Computed values

| formula | symmetry | system | method | DOS within ~0.2 eV of EF [states/eV per atom] | E_strained − E_unstrained [meV atom⁻¹] | stress along the uniaxial loading direction (positive for tension) [GPa] |
|---|---|---|---|---|---|---|
| eta2-AlCu | C2/m, monoclinic | under uniaxial strain of +1.5% in the [001] direction | r²SCAN | 0.196 | 1.513 | 2.511 |